Simulation summary

Sn₃HfZn₄O₁₂ (P1̄, #2); MACE-MPA-0 (machine-learned potential); elastic Debye temperature 495.6 K
La2NiAg (R3m); DFT-PBEsol; elastic Debye temperature 137.6 K
YbWO4 (Cmmm); DFT-r2SCAN; elastic Debye temperature 395.6 K
Cu2HgCl3I (P1); PET-OMAD-S (machine-learned potential); elastic Debye temperature 132.5 K